Computed values

In2Sb2Te3 (R-3m); rev-vdW-DF2; total magnetic moment per atom: 0.00 μB per atom
SrCaMoO5 (P2_12_12_1); r2SCAN+rVV10; average volume per atom: 13.9 A^3/atom
AlB2-type ZrB2, (10-11) surface plane; DFT (r2SCAN); vacuum work function: 4.09 eV [lab value: ZrB2 (P6/mmm): work function 3.6 eV (thermionic emission)]
Al3O4 (C2/m); DFT (r2SCAN); calculated minimum direct energy gap: 2.58 eV